Relaxed structures from a DFT study of an ordered alloy with Nb on 1 of 16 Ru sites in Ru (P63/mmc); neutral Ru15Nb cell of symmetry P-6m2, in tension along [0001]

They can include metastable forms, forms that only their symmetry keeps from distorting, and reference structures, such as a clean host or a free molecule. Many lattices were held, and may come from another functional.

The crystal with its guest (Ru15Nb), relaxed in r2SCAN with the lattice free:
{"group": "P-6m2", "cell": {"a": 5.433, "c": 8.596}, "sites": [["Nb", "1e", "2/3", "1/3", 0], ["Ru", "1f", "2/3", "1/3", 0.5], ["Ru", "2h", "1/3", "2/3", 0.2483], ["Ru", "3j", 0.1683, 0.3366, 0], ["Ru", "3k", 0.1705, 0.341, 0.5], ["Ru", "6n", 0.3285, 0.1643, 0.2547]]}

The crystal with its guest (Ru15Nb), relaxed in r2SCAN with its tensile strain held at 1% and its other strains free:
{"group": "P-6m2", "cell": {"a": 5.421, "c": 8.682}, "sites": [["Nb", "1a", 0, 0, 0], ["Ru", "1b", 0, 0, 0.5], ["Ru", "2i", "2/3", "1/3", 0.2483], ["Ru", "3j", 0.5016, 0.0032, 0], ["Ru", "3k", 0.5038, 0.0075, 0.5], ["Ru", "6n", 0.1691, 0.3381, 0.255]]}

The crystal with its guest (Ru15Nb), relaxed in r2SCAN with its tensile strain held at 2.5% and its other strains free:
{"group": "P-6m2", "cell": {"a": 5.403, "c": 8.811}, "sites": [["Nb", "1a", 0, 0, 0], ["Ru", "1b", 0, 0, 0.5], ["Ru", "2i", "2/3", "1/3", 0.2483], ["Ru", "3j", 0.5015, 0.003, 0], ["Ru", "3k", 0.5034, 0.0068, 0.5], ["Ru", "6n", 0.169, 0.338, 0.2555]]}

The crystal with its guest (Ru15Nb), relaxed in r2SCAN with its tensile strain held at 5% and its other strains free:
{"group": "P-6m2", "cell": {"a": 5.378, "c": 9.025}, "sites": [["Nb", "1e", "2/3", "1/3", 0], ["Ru", "1f", "2/3", "1/3", 0.5], ["Ru", "2h", "1/3", "2/3", 0.2482], ["Ru", "3j", 0.168, 0.3359, 0], ["Ru", "3k", 0.1695, 0.339, 0.5], ["Ru", "6n", 0.329, 0.1645, 0.2568]]}

The crystal with its guest (Ru15Nb), relaxed in r2SCAN with its tensile strain held at 7.5% and its other strains free:
{"group": "P-6m2", "cell": {"a": 5.355, "c": 9.24}, "sites": [["Nb", "1e", "2/3", "1/3", 0], ["Ru", "1f", "2/3", "1/3", 0.5], ["Ru", "2h", "1/3", "2/3", 0.2475], ["Ru", "3j", 0.1677, 0.3353, 0], ["Ru", "3k", 0.169, 0.338, 0.5], ["Ru", "6n", 0.3291, 0.1646, 0.2587]]}

The crystal with its guest (Ru15Nb), relaxed in r2SCAN with its tensile strain held at 10% and its other strains free:
{"group": "P-6m2", "cell": {"a": 5.334, "c": 9.455}, "sites": [["Nb", "1a", 0, 0, 0], ["Ru", "1b", 0, 0, 0.5], ["Ru", "2i", "2/3", "1/3", 0.2437], ["Ru", "3j", 0.5008, 0.0016, 0], ["Ru", "3k", 0.5023, 0.0046, 0.5], ["Ru", "6n", 0.1687, 0.3375, 0.2626]]}

The crystal with its guest (Ru15Nb), relaxed in r2SCAN with its tensile strain held at 12.5% and its other strains free:
{"group": "P-6m2", "cell": {"a": 5.307, "c": 9.67}, "sites": [["Nb", "1a", 0, 0, 0], ["Ru", "1b", 0, 0, 0.5], ["Ru", "2i", "2/3", "1/3", 0.2298], ["Ru", "3j", 0.0003, 0.5002, 0], ["Ru", "3k", 0.5025, 0.0049, 0.5], ["Ru", "6n", 0.1682, 0.3364, 0.2678]]}

The crystal with its guest (Ru15Nb), relaxed in r2SCAN with its tensile strain held at 15% and its other strains free:
{"group": "P-6m2", "cell": {"a": 5.28, "c": 9.885}, "sites": [["Nb", "1a", 0, 0, 0], ["Ru", "1b", 0, 0, 0.5], ["Ru", "2i", "2/3", "1/3", 0.2214], ["Ru", "3j", 0.0017, 0.5008, 0], ["Ru", "3k", 0.5024, 0.0048, 0.5], ["Ru", "6n", 0.1678, 0.3356, 0.2716]]}

The crystal with its guest (Ru15Nb), relaxed in r2SCAN with its tensile strain held at 8.75% and its other strains free:
{"group": "P-6m2", "cell": {"a": 5.345, "c": 9.348}, "sites": [["Nb", "1a", 0, 0, 0], ["Ru", "1b", 0, 0, 0.5], ["Ru", "2i", "2/3", "1/3", 0.2457], ["Ru", "3j", 0.5009, 0.0018, 0], ["Ru", "3k", 0.5023, 0.0047, 0.5], ["Ru", "6n", 0.1687, 0.3375, 0.2605]]}

The crystal with its guest (Ru15Nb), relaxed in r2SCAN with its tensile strain held at 11.11% and its other strains free:
{"group": "P-6m2", "cell": {"a": 5.323, "c": 9.551}, "sites": [["Nb", "1a", 0, 0, 0], ["Ru", "1b", 0, 0, 0.5], ["Ru", "2i", "2/3", "1/3", 0.2367], ["Ru", "3j", 0.5004, 0.0009, 0], ["Ru", "3k", 0.5021, 0.0043, 0.5], ["Ru", "6n", 0.1687, 0.3374, 0.2645]]}

The crystal with its guest (Ru15Nb), relaxed in PBEsol with the lattice free:
{"group": "P-6m2", "cell": {"a": 5.407, "c": 8.565}, "sites": [["Nb", "1a", 0, 0, 0], ["Ru", "1b", 0, 0, 0.5], ["Ru", "2i", "2/3", "1/3", 0.2484], ["Ru", "3j", 0.5014, 0.0028, 0], ["Ru", "3k", 0.5035, 0.0069, 0.5], ["Ru", "6n", 0.1689, 0.3378, 0.2545]]}

The crystal with its guest (Ru15Nb), relaxed in PBEsol with its tensile strain held at 1% and its other strains free:
{"group": "P-6m2", "cell": {"a": 5.395, "c": 8.651}, "sites": [["Nb", "1e", "2/3", "1/3", 0], ["Ru", "1f", "2/3", "1/3", 0.5], ["Ru", "2h", "1/3", "2/3", 0.2485], ["Ru", "3j", 0.168, 0.3361, 0], ["Ru", "3k", 0.17, 0.3399, 0.5], ["Ru", "6n", 0.3289, 0.1644, 0.2548]]}

The crystal with its guest (Ru15Nb), relaxed in PBEsol with its tensile strain held at 2.5% and its other strains free:
{"group": "P-6m2", "cell": {"a": 5.378, "c": 8.779}, "sites": [["Nb", "1a", 0, 0, 0], ["Ru", "1b", 0, 0, 0.5], ["Ru", "2i", "2/3", "1/3", 0.2485], ["Ru", "3j", 0.5013, 0.0026, 0], ["Ru", "3k", 0.5029, 0.0059, 0.5], ["Ru", "6n", 0.1688, 0.3376, 0.2553]]}

The crystal with its guest (Ru15Nb), relaxed in PBEsol with its tensile strain held at 5% and its other strains free:
{"group": "P-6m2", "cell": {"a": 5.353, "c": 8.994}, "sites": [["Nb", "1e", "2/3", "1/3", 0], ["Ru", "1f", "2/3", "1/3", 0.5], ["Ru", "2h", "1/3", "2/3", 0.2483], ["Ru", "3j", 0.1678, 0.3356, 0], ["Ru", "3k", 0.1691, 0.3382, 0.5], ["Ru", "6n", 0.3294, 0.1647, 0.2566]]}

The crystal with its guest (Ru15Nb), relaxed in PBEsol with its tensile strain held at 7.5% and its other strains free:
{"group": "P-6m2", "cell": {"a": 5.331, "c": 9.208}, "sites": [["Nb", "1a", 0, 0, 0], ["Ru", "1b", 0, 0, 0.5], ["Ru", "2i", "2/3", "1/3", 0.2476], ["Ru", "3j", 0.5009, 0.0018, 0], ["Ru", "3k", 0.5021, 0.0041, 0.5], ["Ru", "6n", 0.1686, 0.3371, 0.2584]]}

The crystal with its guest (Ru15Nb), relaxed in PBEsol with its tensile strain held at 10% and its other strains free:
{"group": "P-6m2", "cell": {"a": 5.31, "c": 9.422}, "sites": [["Nb", "1e", "2/3", "1/3", 0], ["Ru", "1f", "2/3", "1/3", 0.5], ["Ru", "2h", "1/3", "2/3", 0.2443], ["Ru", "3j", 0.1674, 0.3349, 0], ["Ru", "3k", 0.1686, 0.3372, 0.5], ["Ru", "6n", 0.3297, 0.1648, 0.262]]}

The crystal with its guest (Ru15Nb), relaxed in PBEsol with its tensile strain held at 12.5% and its other strains free:
{"group": "P-6m2", "cell": {"a": 5.284, "c": 9.636}, "sites": [["Nb", "1a", 0, 0, 0], ["Ru", "1b", 0, 0, 0.5], ["Ru", "2i", "2/3", "1/3", 0.2317], ["Ru", "3j", 0.5, 0.0001, 0], ["Ru", "3k", 0.5018, 0.0036, 0.5], ["Ru", "6n", 0.1681, 0.3362, 0.2668]]}

The crystal with its guest (Ru15Nb), relaxed in PBEsol with its tensile strain held at 15% and its other strains free:
{"group": "P-6m2", "cell": {"a": 5.256, "c": 9.85}, "sites": [["Nb", "1a", 0, 0, 0], ["Ru", "1b", 0, 0, 0.5], ["Ru", "2i", "2/3", "1/3", 0.224], ["Ru", "3j", 0.0013, 0.5006, 0], ["Ru", "3k", 0.5021, 0.0041, 0.5], ["Ru", "6n", 0.1676, 0.3353, 0.2714]]}

The crystal with its guest (Ru15Nb), relaxed in PBEsol with its tensile strain held at 11.25% and its other strains free:
{"group": "P-6m2", "cell": {"a": 5.298, "c": 9.529}, "sites": [["Nb", "1a", 0, 0, 0], ["Ru", "1b", 0, 0, 0.5], ["Ru", "2i", "2/3", "1/3", 0.2378], ["Ru", "3j", 0.5004, 0.0008, 0], ["Ru", "3k", 0.5017, 0.0034, 0.5], ["Ru", "6n", 0.1684, 0.3369, 0.264]]}

The crystal with its guest (Ru15Nb), relaxed in RPBE with the lattice free:
{"group": "P-6m2", "cell": {"a": 5.495, "c": 8.695}, "sites": [["Nb", "1a", 0, 0, 0], ["Ru", "1b", 0, 0, 0.5], ["Ru", "2i", "2/3", "1/3", 0.2483], ["Ru", "3j", 0.5016, 0.0031, 0], ["Ru", "3k", 0.5037, 0.0074, 0.5], ["Ru", "6n", 0.169, 0.3379, 0.2545]]}

The crystal with its guest (Ru15Nb), relaxed in RPBE with its tensile strain held at 1% and its other strains free:
{"group": "P-6m2", "cell": {"a": 5.482, "c": 8.782}, "sites": [["Nb", "1e", "2/3", "1/3", 0], ["Ru", "1f", "2/3", "1/3", 0.5], ["Ru", "2h", "1/3", "2/3", 0.2483], ["Ru", "3j", 0.1682, 0.3364, 0], ["Ru", "3k", 0.1703, 0.3405, 0.5], ["Ru", "6n", 0.3288, 0.1644, 0.2548]]}

The crystal with its guest (Ru15Nb), relaxed in RPBE with its tensile strain held at 2.5% and its other strains free:
{"group": "P-6m2", "cell": {"a": 5.465, "c": 8.912}, "sites": [["Nb", "1e", "2/3", "1/3", 0], ["Ru", "1f", "2/3", "1/3", 0.5], ["Ru", "2h", "1/3", "2/3", 0.2483], ["Ru", "3j", 0.1681, 0.3363, 0], ["Ru", "3k", 0.17, 0.3399, 0.5], ["Ru", "6n", 0.329, 0.1645, 0.2553]]}

The crystal with its guest (Ru15Nb), relaxed in RPBE with its tensile strain held at 5% and its other strains free:
{"group": "P-6m2", "cell": {"a": 5.44, "c": 9.129}, "sites": [["Nb", "1e", "2/3", "1/3", 0], ["Ru", "1f", "2/3", "1/3", 0.5], ["Ru", "2h", "1/3", "2/3", 0.2482], ["Ru", "3j", 0.1679, 0.3358, 0], ["Ru", "3k", 0.1693, 0.3386, 0.5], ["Ru", "6n", 0.3293, 0.1646, 0.2565]]}

The crystal with its guest (Ru15Nb), relaxed in RPBE with its tensile strain held at 7.5% and its other strains free:
{"group": "P-6m2", "cell": {"a": 5.418, "c": 9.347}, "sites": [["Nb", "1e", "2/3", "1/3", 0], ["Ru", "1f", "2/3", "1/3", 0.5], ["Ru", "2h", "1/3", "2/3", 0.2476], ["Ru", "3j", 0.1677, 0.3354, 0], ["Ru", "3k", 0.1688, 0.3375, 0.5], ["Ru", "6n", 0.3295, 0.1647, 0.2583]]}

The crystal with its guest (Ru15Nb), relaxed in RPBE with its tensile strain held at 10% and its other strains free:
{"group": "P-6m2", "cell": {"a": 5.397, "c": 9.564}, "sites": [["Nb", "1e", "2/3", "1/3", 0], ["Ru", "1f", "2/3", "1/3", 0.5], ["Ru", "2h", "1/3", "2/3", 0.2435], ["Ru", "3j", 0.1675, 0.335, 0], ["Ru", "3k", 0.1688, 0.3377, 0.5], ["Ru", "6n", 0.3296, 0.1648, 0.2625]]}

The crystal with its guest (Ru15Nb), relaxed in RPBE with its tensile strain held at 12.5% and its other strains free:
{"group": "P-6m2", "cell": {"a": 5.37, "c": 9.782}, "sites": [["Nb", "1e", "2/3", "1/3", 0], ["Ru", "1f", "2/3", "1/3", 0.5], ["Ru", "2h", "1/3", "2/3", 0.2302], ["Ru", "3j", 0.1667, 0.3333, 0], ["Ru", "3k", 0.1689, 0.3378, 0.5], ["Ru", "6n", 0.3307, 0.1654, 0.2674]]}

The crystal with its guest (Ru15Nb), relaxed in RPBE with its tensile strain held at 11.25% and its other strains free:
{"group": "P-6m2", "cell": {"a": 5.385, "c": 9.673}, "sites": [["Nb", "1e", "2/3", "1/3", 0], ["Ru", "1f", "2/3", "1/3", 0.5], ["Ru", "2h", "1/3", "2/3", 0.2362], ["Ru", "3j", 0.1671, 0.3343, 0], ["Ru", "3k", 0.1686, 0.3372, 0.5], ["Ru", "6n", 0.3298, 0.1649, 0.2645]]}

The crystal with its guest (Ru15Nb), relaxed in RPBE with its tensile strain held at 15% and its other strains free:
{"group": "P-6m2", "cell": {"a": 5.344, "c": 9.999}, "sites": [["Nb", "1e", "2/3", "1/3", 0], ["Ru", "1f", "2/3", "1/3", 0.5], ["Ru", "2h", "1/3", "2/3", 0.2226], ["Ru", "3j", 0.1662, 0.3325, 0], ["Ru", "3k", 0.1692, 0.3383, 0.5], ["Ru", "6n", 0.3318, 0.1659, 0.2722]]}
